DFT results

## alpha-Al2O3 (R-3c), Ga on Al's site next to Mg on Al's site, charge +1, spin 1, about C1 symmetry, nucleus: O with 4 Al at 1.88 to 2.05 Å, 7.2 Å from the atom with the most spin
PBEsol on HSE06 geometries results
remark: the sign means little, as η is near 1
nuclear quadrupole coupling constant of ¹⁷O: -1.24 MHz